Relaxed structures from a DFT study of these cases:
- an O vacancy with added 2 F near the interface of SiO2 on the polar faces of 4H-SiC
- an O vacancy near the interface of SiO2 on the polar faces of 4H-SiC

They can include metastable forms and reference structures, such as a clean host or a free molecule. Learned potentials proposed many of the starting structures, and made any amorphous part.

A periodic cell (C91F2H8O62Si120), relaxed in r2SCAN:
283
Lattice="11.0972 0 0 -0.4268 11.089 0 -0.8096 0.6209 25.9901" pbc="T T T"
C 4.034 4.627 0.511
C 3.145 7.619 0.639
C 7.937 1.029 0.744
C 4.902 1.632 0.66
C 0.948 5.29 0.732
C 6.123 6.85 0.724
C 8.255 9.021 0.706
C 10.832 0.111 0.777
C 1.863 2.376 0.766
C 9.989 3.043 0.788
C 7.009 3.881 0.78
C 9.159 6.059 0.816
C 0.161 8.284 0.806
C 5.282 9.808 0.785
C 2.296 10.552 0.765
Si 3.6 2.894 1.246
Si 2.73 5.846 1.177
Si 5.712 5.119 1.304
Si 4.852 8.079 1.344
Si 7.013 10.311 1.275
Si 1.441 0.656 1.387
Si 6.573 2.167 1.351
Si 0.583 3.57 1.389
Si 8.714 4.311 1.392
Si -0.248 6.579 1.434
Si 7.829 7.314 1.351
Si 1.872 8.812 1.351
Si 9.961 9.494 1.38
Si 4.013 11.035 1.366
Si 9.61 1.359 1.503
C 2.735 5.838 3.128
C 6.579 2.145 3.237
C 3.603 2.894 3.169
C 5.712 5.103 3.201
C 7.861 7.313 3.234
C 4.861 8.068 3.224
C 1.889 8.8 3.236
C 7.019 10.306 3.194
C 4.02 11.03 3.244
C 1.455 0.663 3.264
C 9.586 1.383 3.335
C 0.603 3.603 3.265
C 8.72 4.351 3.263
C -0.236 6.566 3.287
C 9.985 9.516 3.26
Si 5.295 3.38 3.847
Si 2.325 4.121 3.825
Si 4.434 6.336 3.827
Si 6.578 8.566 3.838
Si 6.157 0.423 3.862
Si 3.171 1.174 3.86
Si 0.196 1.89 3.923
Si 8.284 2.628 3.892
Si 10.431 4.839 3.892
Si 7.424 5.589 3.856
Si 1.482 7.067 3.852
Si 9.568 7.799 3.888
Si 3.592 9.303 3.869
Si 0.605 10.022 3.883
Si 8.712 10.745 3.9
C 5.305 3.377 5.745
C 2.336 4.123 5.734
C 7.435 5.593 5.746
C 4.446 6.34 5.729
C 1.486 7.071 5.747
C 6.583 8.562 5.736
C 6.163 0.414 5.754
C 3.177 1.17 5.76
C 0.194 1.895 5.795
C 8.289 2.629 5.771
C 10.435 4.847 5.769
C 9.578 7.804 5.769
C 3.6 9.302 5.761
C 0.614 10.027 5.775
C 8.717 10.752 5.779
Si 1.476 0.667 6.404
Si 9.573 1.393 6.387
Si 6.579 2.135 6.379
Si 3.606 2.891 6.387
Si 0.633 3.627 6.382
Si 8.722 4.359 6.373
Si 5.723 5.108 6.361
Si 2.756 5.842 6.383
Si -0.222 6.576 6.372
Si 7.859 7.325 6.363
Si 4.878 8.065 6.371
Si 1.901 8.796 6.39
Si 10.005 9.529 6.399
Si 7.009 10.275 6.395
Si 4.031 11.024 6.391
C 8.732 4.359 8.249
C 5.727 5.112 8.243
C -0.212 6.583 8.246
C 7.864 7.333 8.237
C 1.48 0.672 8.292
C 9.578 1.393 8.258
C 6.582 2.128 8.26
C 3.614 2.887 8.285
C 0.645 3.63 8.258
C 2.76 5.843 8.279
C 4.887 8.065 8.264
C 1.907 8.798 8.278
C 10.012 9.537 8.282
C 7.015 10.281 8.285
C 4.035 11.023 8.285
Si 6.995 3.86 8.839
Si 9.165 6.116 8.828
Si 7.876 0.92 8.916
Si 4.884 1.654 8.939
Si 1.911 2.404 8.925
Si 10.041 3.109 8.852
Si 4.035 4.61 8.918
Si 1.055 5.349 8.911
Si 6.167 6.832 8.887
Si 3.19 7.568 8.916
Si 0.2 8.303 8.902
Si 8.299 9.048 8.904
Si 5.311 9.786 8.92
Si 2.333 10.525 8.916
Si -0.662 11.268 8.909
C 10.059 3.1 10.711
C 6.993 3.852 10.689
C 9.171 6.124 10.676
C 7.886 0.927 10.823
C 1.915 2.414 10.83
C 4.045 4.614 10.825
C 1.06 5.349 10.819
C 6.176 6.831 10.78
C 3.2 7.572 10.82
C 0.201 8.3 10.792
C 8.304 9.049 10.797
C 5.318 9.788 10.821
C 2.336 10.528 10.802
C -0.66 11.279 10.799
C 4.888 1.656 10.866
Si 8.741 4.359 11.106
Si 1.482 0.679 11.411
Si 5.78 5.096 11.391
Si -0.248 6.566 11.401
Si 7.891 7.303 11.389
Si 1.904 8.805 11.422
Si 10.023 9.549 11.399
Si 7.029 10.284 11.438
Si 9.596 1.432 11.454
Si 6.615 2.168 11.452
Si 3.609 2.905 11.501
Si 0.612 3.629 11.457
Si 2.773 5.849 11.456
Si 4.913 8.062 11.455
Si 4.032 11.004 11.476
C 8.752 4.346 12.829
C 1.492 0.684 13.264
C 5.829 5.084 13.271
C -0.27 6.541 13.303
C 7.915 7.276 13.284
C 1.893 8.805 13.298
C 10.032 9.566 13.268
C 7.035 10.286 13.325
C 9.599 1.462 13.426
C 6.635 2.182 13.384
C 0.579 3.638 13.405
C 2.797 5.866 13.362
C 4.94 8.055 13.387
C 4.038 10.987 13.396
C 3.598 2.925 13.463
Si 7.651 5.444 13.804
Si 9.611 7.822 13.846
Si 8.373 2.885 13.889
Si 10.209 4.8 13.857
Si 4.57 6.303 13.919
Si 1.436 7.081 13.903
Si 0.632 10.057 13.895
Si 8.745 10.79 13.927
Si 6.187 0.434 13.963
Si 3.178 1.15 13.964
Si 0.242 1.888 13.993
Si 5.364 3.416 13.963
Si 2.262 4.2 14.041
Si 6.677 8.533 13.956
Si 3.586 9.22 14.004
C 8.732 4.414 15.153
H 1.279 7.155 15.352
O 9.551 7.954 15.477
O 0.682 10.237 15.544
O 6.084 0.442 15.582
O 2.982 1.027 15.597
O 0.466 1.706 15.633
O 5.539 3.627 15.596
O 4.812 6.168 15.553
O 6.999 8.573 15.591
O 3.414 8.921 15.618
O 8.743 10.534 15.556
O 2.027 4.488 15.662
Si 8.499 9.023 16.114
Si 1.527 0.591 16.207
H 8.717 4.448 16.239
Si 5.219 4.919 16.518
Si 6.29 0.747 17.139
Si 2.439 5.139 17.091
O 2.495 6.758 17.097
Si 3.198 8.223 17.067
O 7.585 1.707 17.288
O 3.918 4.574 17.417
O 6.316 5.285 17.644
O 4.984 1.51 17.747
O 8.771 8.981 17.678
O 1.682 0.47 17.82
O 4.65 8.13 17.758
O 6.11 10.403 17.866
O 2.272 9.168 17.988
O 10.055 1.447 18.117
O 1.537 4.591 18.32
Si 8.636 2.136 18.432
O 8.79 3.759 18.485
H -0.274 1.768 18.599
O 8.994 6.47 18.61
Si 5.633 9.056 18.634
Si 1.623 10.346 18.85
Si 8.45 7.977 18.889
O 6.844 8.081 19.075
Si 4.622 2.244 19.151
Si 5.939 5.068 19.247
O 3.054 2.634 19.296
O 5.534 3.52 19.443
Si 8.762 5.082 19.425
F 0.256 9.88 19.465
Si 1.935 3.734 19.649
H 4.902 5.976 19.725
O 8.017 1.563 19.827
O 4.869 9.547 19.96
O 7.302 5.249 20.104
O 2.546 10.706 20.138
O 0.571 2.989 20.161
O 9.194 8.535 20.181
O 5.02 1.17 20.282
O 9.868 4.88 20.582
Si 4.099 10.775 20.654
O 2.433 4.711 20.868
Si 8.567 1.245 21.307
Si -0.485 3.61 21.261
O 9.066 10.998 21.319
Si 9.252 9.413 21.508
O 9.551 2.485 21.692
O 1.026 6.755 21.77
Si 1.643 5.299 22.168
O -0.462 9.018 22.247
O 4.525 10.676 22.212
O 7.282 1.069 22.281
F 7.983 8.927 22.327
O 0.429 4.229 22.465
Si 0.136 7.627 22.809
Si 5.587 11.539 23.099
O 9.947 6.706 23.199
O 2.515 5.544 23.508
O 5.161 1.542 23.888
O 8.787 4.435 24.108
O 1.098 7.916 24.082
O 4.049 3.693 24.219
O 9.745 2.029 24.319
O 5.055 5.974 24.332
O 3.899 8.161 24.283
O 2.362 10.109 24.338
O 6.147 10.634 24.294
O -0.027 11.227 24.346
O 2.571 1.584 24.384
O 6.636 8.22 24.355
O 8.691 10.388 24.371
Si 9.562 5.834 24.49
Si 3.646 5.174 24.616
Si 4.019 2.207 24.777
Si 2.411 8.555 24.784
Si 7.295 9.654 24.839
Si 5.279 7.495 24.855
Si 1.471 11.308 24.914
Si 9.616 11.632 24.912
Si 8.768 3.103 25.057
O 7.422 2.12 25.334
O -0.113 5.633 25.294
O 8.541 6.753 25.358
H 0.975 3.007 25.661
H 6.23 4.493 25.676
H -0.665 8.863 25.701
H 4.442 10.438 25.682

A periodic cell (C91F2H8O62Si120), relaxed in r2SCAN:
283
Lattice="11.0972 0 0 -0.4268 11.089 0 -0.8096 0.6209 25.9901" pbc="T T T"
C 4.028 4.631 0.515
C 3.139 7.623 0.644
C 7.931 1.033 0.748
C 4.899 1.636 0.66
C 0.941 5.294 0.736
C 6.117 6.854 0.728
C 8.247 9.027 0.708
C 10.827 0.116 0.782
C 1.858 2.38 0.768
C 9.983 3.047 0.793
C 7.003 3.886 0.784
C 9.153 6.064 0.819
C 0.154 8.288 0.81
C 5.278 9.812 0.786
C 2.291 10.556 0.768
Si 3.595 2.898 1.246
Si 2.724 5.85 1.18
Si 5.706 5.123 1.307
Si 4.846 8.083 1.346
Si 7.007 10.315 1.277
Si 1.436 0.66 1.39
Si 6.568 2.172 1.354
Si 0.577 3.574 1.391
Si 8.708 4.315 1.395
Si -0.255 6.583 1.438
Si 7.822 7.319 1.354
Si 1.866 8.816 1.353
Si 9.954 9.498 1.382
Si 4.008 11.039 1.367
Si 9.605 1.363 1.506
C 2.727 5.841 3.132
C 6.572 2.149 3.241
C 3.597 2.897 3.171
C 5.704 5.107 3.205
C 7.853 7.317 3.238
C 4.854 8.072 3.227
C 1.882 8.804 3.24
C 7.012 10.309 3.197
C 4.013 11.034 3.246
C 1.448 0.667 3.268
C 9.579 1.387 3.339
C 0.596 3.606 3.269
C 8.713 4.355 3.267
C -0.243 6.57 3.291
C 9.978 9.52 3.264
Si 5.288 3.384 3.849
Si 2.318 4.124 3.827
Si 4.427 6.339 3.829
Si 6.571 8.569 3.841
Si 6.15 0.427 3.865
Si 3.164 1.177 3.862
Si 0.189 1.894 3.926
Si 8.276 2.632 3.895
Si 10.424 4.843 3.895
Si 7.417 5.593 3.858
Si 1.475 7.071 3.855
Si 9.56 7.803 3.891
Si 3.585 9.306 3.871
Si 0.597 10.025 3.885
Si 8.705 10.749 3.903
C 5.297 3.38 5.748
C 2.327 4.126 5.738
C 7.426 5.596 5.749
C 4.438 6.343 5.732
C 6.575 8.566 5.74
C 6.154 0.417 5.757
C 3.169 1.173 5.764
C 0.185 1.898 5.799
C 8.281 2.633 5.774
C 10.427 4.85 5.773
C 1.478 7.074 5.751
C 9.569 7.808 5.773
C 3.591 9.305 5.764
C 0.605 10.03 5.779
C 8.709 10.755 5.783
Si 1.467 0.67 6.407
Si 9.564 1.396 6.39
Si 6.571 2.138 6.381
Si 3.598 2.894 6.39
Si 0.625 3.63 6.385
Si 8.713 4.362 6.376
Si 5.715 5.111 6.364
Si 2.747 5.845 6.385
Si -0.231 6.579 6.375
Si 7.851 7.328 6.366
Si 4.87 8.068 6.373
Si 1.892 8.799 6.393
Si 9.996 9.533 6.402
Si 7.001 10.278 6.398
Si 4.022 11.027 6.393
C 5.717 5.115 8.246
C 7.854 7.336 8.241
C 1.469 0.675 8.295
C 9.568 1.396 8.262
C 6.572 2.131 8.263
C 3.603 2.89 8.288
C 0.634 3.633 8.262
C 8.722 4.362 8.253
C 2.749 5.846 8.282
C -0.222 6.586 8.25
C 4.877 8.067 8.268
C 1.897 8.801 8.282
C 10.002 9.539 8.286
C 7.005 10.284 8.289
C 4.025 11.025 8.289
Si 6.985 3.863 8.842
Si 9.154 6.119 8.832
Si 7.866 0.923 8.918
Si 4.874 1.657 8.941
Si 1.901 2.406 8.928
Si 10.031 3.112 8.855
Si 4.025 4.614 8.92
Si 1.044 5.351 8.915
Si 6.157 6.835 8.89
Si 3.18 7.57 8.918
Si 0.189 8.305 8.905
Si 8.288 9.05 8.907
Si 5.301 9.789 8.922
Si 2.323 10.527 8.918
Si -0.673 11.271 8.912
C 10.047 3.103 10.716
C 6.982 3.855 10.693
C 9.159 6.126 10.681
C 7.875 0.929 10.828
C 1.903 2.417 10.834
C 4.034 4.617 10.827
C 1.048 5.35 10.825
C 6.165 6.834 10.784
C 3.189 7.574 10.823
C 0.19 8.302 10.795
C 8.293 9.052 10.801
C 5.306 9.79 10.824
C 2.323 10.531 10.806
C -0.672 11.281 10.803
C 4.877 1.658 10.868
Si 8.729 4.362 11.11
Si 1.469 0.682 11.413
Si 5.769 5.099 11.393
Si -0.26 6.568 11.405
Si 7.879 7.305 11.393
Si 1.893 8.806 11.422
Si 10.011 9.55 11.402
Si 7.017 10.287 11.442
Si 9.584 1.434 11.456
Si 6.603 2.17 11.454
Si 3.599 2.909 11.501
Si 0.601 3.629 11.463
Si 2.761 5.851 11.46
Si 4.902 8.064 11.458
Si 4.02 11.005 11.476
C 8.74 4.348 12.834
C 1.478 0.686 13.27
C 5.817 5.087 13.273
C -0.282 6.542 13.309
C 7.902 7.278 13.289
C 1.882 8.804 13.298
C 10.02 9.568 13.271
C 7.022 10.289 13.329
C 9.585 1.464 13.433
C 6.621 2.184 13.387
C 0.566 3.635 13.418
C 2.784 5.867 13.367
C 4.927 8.058 13.392
C 4.024 10.989 13.394
C 3.586 2.93 13.462
Si 7.637 5.447 13.807
Si 8.356 2.888 13.891
Si 10.195 4.802 13.863
Si 4.557 6.306 13.923
Si 1.424 7.082 13.908
Si 9.598 7.824 13.853
Si 0.623 10.053 13.893
Si 8.731 10.79 13.928
Si 6.171 0.436 13.967
Si 3.17 1.156 13.955
Si 0.226 1.884 13.998
Si 5.351 3.419 13.965
Si 2.251 4.203 14.049
Si 6.664 8.536 13.962
Si 3.572 9.222 14.01
C 8.718 4.416 15.159
H 1.268 7.159 15.356
O 9.539 7.962 15.483
O 0.69 10.225 15.541
O 6.051 0.445 15.584
O 2.974 1.046 15.587
O 5.521 3.63 15.597
O 4.797 6.17 15.555
O 6.988 8.582 15.595
O 3.395 8.927 15.622
O 8.735 10.543 15.56
O 0.434 1.672 15.66
O 2.006 4.487 15.668
Si 8.487 9.031 16.122
Si 1.548 0.567 16.211
H 8.698 4.457 16.244
Si 5.2 4.92 16.522
Si 6.224 0.766 17.144
H 10.399 1.731 17.13
Si 2.421 5.138 17.103
O 2.489 6.756 17.097
Si 3.187 8.224 17.075
O 7.456 1.797 17.303
O 3.899 4.566 17.415
O 6.293 5.298 17.645
O 4.89 1.481 17.747
O 8.761 8.996 17.684
O 1.694 0.454 17.813
O 4.646 8.141 17.753
O 6.089 10.427 17.869
O 10.009 1.516 17.988
O 2.262 9.158 18.007
O 1.516 4.597 18.329
Si 8.601 2.169 18.385
O 8.741 3.791 18.481
O 8.969 6.492 18.628
Si 5.617 9.075 18.635
Si 8.435 8.001 18.903
Si 1.609 10.343 18.863
O 6.829 8.107 19.082
Si 4.58 2.243 19.151
Si 5.912 5.061 19.245
O 3.023 2.642 19.316
O 5.524 3.504 19.414
Si 8.73 5.1 19.438
F 0.239 9.873 19.464
Si 1.896 3.737 19.667
H 4.86 5.954 19.722
O 8.112 1.519 19.788
O 4.845 9.556 19.959
O 7.265 5.262 20.111
O 0.548 3.015 20.204
O 9.179 8.569 20.191
O 2.526 10.709 20.152
O 5.004 1.176 20.282
O 9.833 4.899 20.595
Si 4.081 10.783 20.659
O 2.417 4.723 20.877
Si 8.587 1.255 21.303
Si -0.511 3.635 21.279
O 9.094 11.018 21.369
Si 9.254 9.43 21.527
O 9.513 2.523 21.72
O 1.024 6.771 21.778
O 7.269 1.072 22.24
Si 1.629 5.309 22.175
O 4.515 10.683 22.214
F 7.981 8.943 22.341
O -0.461 9.024 22.259
O 0.397 4.264 22.486
Si 0.131 7.633 22.819
Si 5.588 11.55 23.085
O 9.938 6.716 23.206
O 2.506 5.55 23.515
O 5.166 1.553 23.882
O 8.776 4.442 24.115
O 1.088 7.918 24.097
O 4.045 3.699 24.222
O 9.74 2.034 24.326
O 5.05 5.978 24.337
O 3.891 8.163 24.288
O 2.357 10.11 24.342
O 6.155 10.648 24.281
O 2.574 1.585 24.384
O 6.627 8.228 24.359
O 8.694 10.389 24.381
O -0.03 11.237 24.35
Si 9.556 5.84 24.493
Si 3.639 5.179 24.617
Si 4.022 2.211 24.774
Si 2.404 8.558 24.79
Si 7.291 9.662 24.838
Si 5.272 7.5 24.858
Si 1.469 11.313 24.916
Si 9.614 11.638 24.916
Si 8.762 3.109 25.06
O 7.415 2.126 25.338
O -0.121 5.636 25.299
O 8.535 6.76 25.363
H 0.969 3.011 25.663
H 6.224 4.498 25.68
H -0.671 8.865 25.705
H 4.439 10.442 25.683

A periodic cell (C91F2H8O62Si120), relaxed in r2SCAN:
283
Lattice="11.0972 0 0 -0.4268 11.089 0 -0.8096 0.6209 25.9901" pbc="T T T"
C 4.038 4.628 0.512
C 3.149 7.621 0.642
C 7.941 1.03 0.745
C 4.909 1.633 0.657
C 0.951 5.292 0.733
C 6.126 6.851 0.725
C 8.257 9.024 0.705
C 10.837 0.113 0.779
C 1.868 2.377 0.765
C 9.993 3.044 0.79
C 7.013 3.883 0.781
C 9.163 6.061 0.816
C 0.165 8.286 0.807
C 5.288 9.809 0.783
C 2.301 10.553 0.765
Si 3.605 2.895 1.243
Si 2.734 5.847 1.177
Si 5.716 5.12 1.304
Si 4.856 8.08 1.344
Si 7.017 10.312 1.274
Si 1.446 0.657 1.387
Si 6.577 2.168 1.351
Si 0.586 3.571 1.388
Si 8.718 4.312 1.392
Si -0.245 6.58 1.434
Si 7.832 7.317 1.351
Si 1.876 8.814 1.351
Si 9.964 9.495 1.379
Si 4.018 11.036 1.364
Si 9.615 1.36 1.504
C 2.737 5.838 3.129
C 6.582 2.146 3.238
C 3.607 2.894 3.168
C 5.715 5.104 3.202
C 7.864 7.314 3.235
C 4.864 8.069 3.224
C 1.892 8.801 3.237
C 7.022 10.306 3.194
C 4.023 11.031 3.243
C 1.458 0.664 3.265
C 9.589 1.384 3.336
C 0.606 3.603 3.266
C 8.723 4.352 3.264
C -0.233 6.567 3.288
C 9.988 9.517 3.261
Si 5.298 3.381 3.846
Si 2.328 4.121 3.824
Si 4.436 6.336 3.826
Si 6.581 8.566 3.838
Si 6.16 0.424 3.862
Si 3.174 1.174 3.859
Si 0.199 1.891 3.923
Si 8.286 2.629 3.892
Si 10.434 4.84 3.892
Si 7.426 5.59 3.855
Si 1.485 7.068 3.852
Si 9.57 7.8 3.888
Si 3.594 9.303 3.868
Si 0.607 10.022 3.882
Si 8.715 10.746 3.9
C 5.307 3.377 5.745
C 2.337 4.123 5.735
C 7.436 5.593 5.746
C 4.447 6.34 5.729
C 1.487 7.071 5.748
C 6.585 8.563 5.737
C 6.164 0.414 5.754
C 3.178 1.17 5.761
C 0.195 1.895 5.796
C 8.291 2.63 5.771
C 10.437 4.847 5.77
C 9.579 7.805 5.77
C 3.601 9.302 5.761
C 0.615 10.027 5.776
C 8.719 10.752 5.78
Si 1.477 0.667 6.404
Si 9.574 1.393 6.387
Si 6.581 2.135 6.378
Si 3.607 2.891 6.387
Si 0.634 3.627 6.382
Si 8.723 4.359 6.373
Si 5.724 5.108 6.361
Si 2.757 5.842 6.382
Si -0.221 6.576 6.372
Si 7.861 7.325 6.363
Si 4.88 8.065 6.37
Si 1.902 8.796 6.39
Si 10.006 9.529 6.399
Si 7.011 10.275 6.395
Si 4.032 11.024 6.39
C 8.732 4.359 8.25
C 5.727 5.112 8.243
C -0.212 6.583 8.247
C 7.864 7.333 8.238
C 1.479 0.672 8.292
C 9.577 1.393 8.259
C 6.582 2.128 8.26
C 3.613 2.887 8.285
C 0.644 3.63 8.259
C 2.759 5.843 8.28
C 4.887 8.064 8.264
C 1.907 8.798 8.279
C 10.012 9.536 8.283
C 7.015 10.281 8.286
C 4.035 11.022 8.286
Si 6.994 3.86 8.839
Si 9.164 6.116 8.829
Si 7.875 0.919 8.915
Si 4.884 1.654 8.938
Si 1.911 2.403 8.925
Si 10.04 3.108 8.852
Si 4.035 4.611 8.917
Si 1.054 5.348 8.912
Si 6.167 6.832 8.887
Si 3.19 7.567 8.915
Si 0.199 8.302 8.902
Si 8.298 9.047 8.904
Si 5.31 9.786 8.919
Si 2.333 10.524 8.915
Si -0.663 11.268 8.909
C 10.057 3.099 10.713
C 6.992 3.851 10.69
C 9.169 6.123 10.678
C 7.884 0.926 10.825
C 1.913 2.413 10.831
C 4.044 4.614 10.824
C 1.058 5.346 10.822
C 6.175 6.831 10.781
C 3.199 7.571 10.82
C 0.2 8.298 10.793
C 8.303 9.049 10.799
C 5.316 9.787 10.821
C 2.333 10.527 10.803
C -0.662 11.278 10.8
C 4.887 1.655 10.865
Si 8.739 4.358 11.107
Si 1.478 0.679 11.41
Si 5.779 5.096 11.39
Si -0.25 6.565 11.403
Si 7.889 7.302 11.39
Si 1.903 8.802 11.419
Si 10.021 9.547 11.399
Si 7.027 10.283 11.439
Si 9.594 1.431 11.453
Si 6.613 2.167 11.451
Si 3.608 2.906 11.498
Si 0.611 3.626 11.46
Si 2.771 5.848 11.457
Si 4.912 8.061 11.455
Si 4.03 11.002 11.473
C 8.75 4.344 12.831
C 1.488 0.683 13.268
C 5.827 5.084 13.27
C -0.273 6.539 13.306
C 7.913 7.275 13.286
C 1.892 8.801 13.295
C 10.03 9.565 13.269
C 7.032 10.286 13.326
C 9.595 1.46 13.431
C 6.631 2.18 13.384
C 0.576 3.632 13.416
C 2.794 5.864 13.364
C 4.937 8.054 13.389
C 4.034 10.985 13.391
C 3.595 2.927 13.459
Si 7.647 5.444 13.804
Si 8.366 2.885 13.888
Si 10.205 4.799 13.861
Si 4.567 6.303 13.92
Si 1.434 7.079 13.905
Si 9.608 7.821 13.85
Si 0.633 10.05 13.89
Si 8.741 10.787 13.926
Si 6.181 0.433 13.964
Si 3.179 1.153 13.953
Si 0.236 1.88 13.995
Si 5.361 3.416 13.962
Si 2.261 4.2 14.046
Si 6.674 8.532 13.959
Si 3.583 9.218 14.006
C 8.728 4.413 15.156
H 1.278 7.157 15.354
O 9.548 7.959 15.48
O 0.7 10.22 15.539
O 6.061 0.439 15.581
O 2.983 1.042 15.585
O 5.531 3.626 15.594
O 4.806 6.167 15.552
O 6.998 8.579 15.592
O 3.406 8.923 15.619
O 8.745 10.54 15.558
O 0.443 1.667 15.657
O 2.017 4.484 15.666
Si 8.497 9.028 16.12
Si 1.557 0.563 16.209
H 8.707 4.454 16.242
Si 5.21 4.917 16.518
Si 6.233 0.76 17.14
H 10.404 1.722 17.125
Si 2.431 5.135 17.1
O 2.499 6.754 17.096
Si 3.2 8.22 17.072
O 7.464 1.792 17.3
O 3.91 4.564 17.413
O 6.304 5.295 17.641
O 4.898 1.474 17.743
O 4.659 8.134 17.748
O 8.771 8.991 17.681
O 1.702 0.45 17.811
O 6.099 10.422 17.866
O 10.016 1.509 17.986
O 2.281 9.159 18.003
O 1.527 4.593 18.327
Si 8.609 2.163 18.382
O 8.751 3.786 18.477
O 8.979 6.486 18.624
Si 5.628 9.07 18.632
Si 8.446 7.995 18.9
Si 1.621 10.339 18.86
Si 4.592 2.237 19.147
O 6.84 8.104 19.082
Si 5.923 5.056 19.241
O 3.035 2.64 19.313
O 5.539 3.498 19.406
Si 8.74 5.095 19.434
F 0.252 9.862 19.459
Si 1.908 3.733 19.664
H 4.87 5.946 19.719
O 8.12 1.516 19.785
O 4.852 9.551 19.954
O 7.276 5.256 20.107
O 0.56 3.01 20.201
O 9.191 8.56 20.188
O 2.535 10.707 20.151
O 5.016 1.171 20.278
O 9.843 4.893 20.59
Si 4.091 10.778 20.656
O 2.428 4.719 20.874
Si 8.597 1.25 21.299
Si -0.5 3.629 21.275
O 9.102 11.011 21.362
Si 9.266 9.424 21.523
O 9.526 2.515 21.716
O 1.035 6.767 21.775
O 7.28 1.068 22.237
Si 1.639 5.305 22.172
O 4.526 10.679 22.21
F 7.995 8.935 22.34
O -0.448 9.021 22.255
O 0.408 4.26 22.483
Si 0.142 7.63 22.815
Si 5.598 11.546 23.081
O 9.949 6.713 23.202
O 2.516 5.546 23.512
O 5.175 1.55 23.877
O 8.786 4.44 24.112
O 1.098 7.914 24.094
O 4.055 3.696 24.22
O 9.75 2.032 24.324
O 5.06 5.975 24.334
O 3.902 8.161 24.285
O 2.366 10.107 24.339
O 6.164 10.645 24.279
O -0.02 11.234 24.348
O 2.584 1.582 24.381
O 6.637 8.226 24.356
O 8.703 10.387 24.378
Si 9.566 5.837 24.49
Si 3.649 5.176 24.615
Si 4.032 2.207 24.771
Si 2.414 8.555 24.787
Si 7.301 9.659 24.835
Si 5.282 7.497 24.855
Si 1.479 11.31 24.913
Si 9.623 11.636 24.913
Si 8.772 3.106 25.058
O 7.426 2.123 25.335
O -0.111 5.632 25.296
O 8.546 6.758 25.36
H 0.979 3.008 25.66
H 6.234 4.495 25.677
H -0.661 8.863 25.702
H 4.449 10.439 25.68
